Simulation summary

Nd2Ni2Al in No. 71 by GGA-PBEsol → magnetic moment 1.4 μB per atom